DFT results

| formula | symmetry | case | experiment | method | remark | electron affinity [eV] |
|---|---|---|---|---|---|---|
| 3R-MoSe2 | - | 2D slab, 1 layer thick | - | HSE06@PBE | - | 3.3 |
| (110) B1 LiH surface | - | 8.5-Å-thick slab | - | GGA-PBE | - | 1.2 |
| (100) orthorhombic ordered Ge0.5Si0.5O2 surface | Cmmm | 15.3-Å-thick slab | - | PW91 | - | 5.5 |
| (100) tetragonal BaCdPF surface | P4/nmm | 8.6-Å-thick slab | - | GGA-PBEsol | - | 2.5 |
| β-H2CdO2 | - | 2D slab, thickness of 4 layers | - | DFT-LDA | - | 2.8 |
| (010) monoclinic LiSbSe2 surface | P21/m | 11.5-Å-thick slab | - | rev-vdW-DF2 | - | 4.7 |
| monoclinic BiSb5Te9 | Cm | 2D slab, 1 layer thick | - | r2SCAN+D3(BJ) | - | 4.2 |
| (001) cubic TlCl surface | Fm-3m | 16.3-Å-thick slab | - | LAK | - | 2.8 |
| (100) orthorhombic ordered In0.4Al0.6P surface | Imm2 | 4.0-Å-thick slab | - | GGA-PBE | - | 3.6 |
| Bi4Sb2Te9 | - | 2D slab | - | GGA-PBEsol | - | 4.4 |
| (11-20) trigonal SrCeO3 surface | P3m1 | 3.9-Å-thick slab | - | HSE | - | 1.7 |
| rhombohedral Sb2Te3 | R-3m | 2D slab, thickness of 3 layers | - | HSE | - | 4.3 |
| W3S5Te | - | neutral vacancy on the W sublattice (next to 5 S and 1 Te) in a sheet, supercell size: 27 atoms | - | GGA-PBEsol | doubtful | 4.8 |
| (100) tetragonal Sr4As2O surface | I4/mmm | 9.7-Å-thick slab | - | HSE06@PBE | - | 2.0 |
| monoclinic AgCuI2 | P21/m | 2D slab, thickness of 2 layers | - | HSEsol | - | 3.3 |
| rhombohedral BiSbSTe2 | R3m | 2D slab, 1 layer thick | - | MS2 | doubtful | 4.9 |
| (10-10) rhombohedral PbSnS2 surface | R-3m | 7.3-Å-thick slab | - | MS2 | - | 4.2 |
| (010) monoclinic Mg2ZnO3 surface | C2/m | 9.1-Å-thick slab | - | GGA-PBE | - | 3.7 |
| Al2NP | P3m1 | (11-20) surface, 7.0 Å film | - | GGA-PBE | - | 3.8 |
| (010) monoclinic ordered GaP0.25As0.5Sb0.25 surface | Cm | 6.2-Å-thick slab | - | GGA-PBE | - | 4.7 |
| (11-20) ilmenite-type MgSiO3 surface | - | 9.6-Å-thick slab | - | HSE06@PBE | - | 2.8 |
| (11-20) trigonal ordered Cd0.5Zn0.5Te surface | P3m1 | 6.8-Å-thick slab | - | PBE+D4 | - | 3.4 |
| MoO3-II | P21/m | sheet, 2 layers | MoO3 (Pnma): electron affinity = 6.4 eV | r²SCAN | - | 6.6 |
| (110) zincblende BP surface | F-43m | 8.0-Å-thick slab | - | SCAN | - | 5.1 |